Task: estimate the DFT-r2SCAN result for Hf3Cu4Si4 in No. 71.
Answer: reflectance at 450 nm 45 %, reflectance at 550 nm 49 %, reflectance at 633 nm 50 % and reflectance at 650 nm 50 %

Task: estimate the DFT-r2SCAN result for YCo2Ga3 in No. 191.
Answer: Y 4d partial density of states at the Fermi level per eV per Y atom 0.41, Co 3d partial density of states at the Fermi level per eV per Co atom 0.80, Ga 4s partial density of states at the Fermi level per eV per Ga atom 0.013 and Ga 4p partial density of states at the Fermi level per eV per Ga atom 0.17

Task: estimate the DFT-r2SCAN result for Mg6Ga5Ge in No. 65.
Answer: NN Mg–Ga separation 2.90 Å and NN Mg–Ge separation 2.90 Å

Q: What does DFT-r2SCAN give for Ca2AgO3 in No. 12?
A: The elastic stiffness constant C44 is 46.8 GPa, the elastic stiffness constant C55 is 60.0 GPa, the elastic stiffness constant C66 is 60.5 GPa, the elastic stiffness constant C15 is -41.0 GPa, the elastic stiffness constant C25 is -7.5 GPa and the elastic stiffness constant C35 is -18.0 GPa.